Simulation summary

CrCo2Al (space group Fm-3m), +2% biaxial strain in the (001) plane, other dimensions held | r2SCAN (remark: without LO-TO splitting) | highest Γ-point phonon frequency 344 cm-1
TaNiSi4 (space group R-3m) | PBEsol | DOS within ~0.2 eV of EF 0.441 states/eV per atom | Hill-averaged shear modulus GH 73.40 GPa | Hill Young's modulus EH 191.2 GPa | single-crystal elastic constant C11 226.8 GPa | single-crystal elastic constant C12 128.0 GPa | single-crystal elastic constant C13 105.1 GPa
CsNaMoCl₆ (space group #149), -2.4% (0001) biaxial strain | r2SCAN | calculated energy gap 0.2 eV
Ba₃PCl₃ (space group #221) | PBEsol | electron effective mass m* 0.39 m_e
MgLaCuP₂ (space group #156) | WC | electron effective mass m* 0.50 m_e
Pt₂Si₂SO₅ (space group #8) | MACE-MPA-0 (machine-learned potential) (remark: doubtful: it includes the strain energy of another functional's geometry) | mixing enthalpy with respect to C2/m PtSiS₃ and C2/m PtSiO₃ 128.1 meV atom⁻¹
PdSbAs (space group Pmn21) | HSE06 (remark: without LO-TO splitting) | highest Γ-point phonon frequency 236 cm-1
YScIn2N4 (space group P4/mmm), +3.6% biaxial strain in the (001) plane | optB86b-vdW (remark: doubtful) | lowest ω_opt(Γ) (< 0 if imaginary) -171.7 cm-1
Ba₂Ru₂RhAuB₄ (space group #21) | PET-OMat-S (machine-learned potential) | Hill-averaged shear modulus GH 46.48 GPa | Hill Young's modulus EH 117.8 GPa | ν_VRH 0.268 | polycrystalline longitudinal elastic wave velocity vl 4.431 km s⁻¹ | speed of sound (shear waves, polycrystal) 2.497 km s⁻¹ | θD from the mean sound velocity 314.0 K
In₂Te (space group #164) | r2SCAN+D3(BJ) (remark: doubtful) | Fermi-surface average of vF 7.498 10⁵ m/s
Sr2CdO3 (space group P-3m1) | optB88-vdW | ΔEf -2.6 eV per atom
Bi₂STeCl₂ (space group #156) | HSE06+D3 | volume per atom 31 A^3/atom
Ba₃Ti₂S₇ (space group #139), at 1 GPa | PET-OMAD-S (machine-learned potential) (remark: without LO-TO splitting) | highest Γ-point phonon frequency 338 cm-1
YFe₂Ga₂C (space group #123), +1.5% (001) biaxial strain | optB88-vdW | DOS within ~0.2 eV of EF 0.751 states/eV per atom | strain energy per atom 6.943 meV atom⁻¹ | average of the two in-plane principal stresses (tension taken as positive) 5.184 GPa
BaY3Pd (space group Pm-3m) | SCAN+rVV10 | ΔEf -0.3 eV per atom
CaLaCdCu (space group #216) | HSE12 | DOS within ~0.2 eV of EF 0.572 states/eV per atom | Fermi-surface average of vF 4.688 10⁵ m/s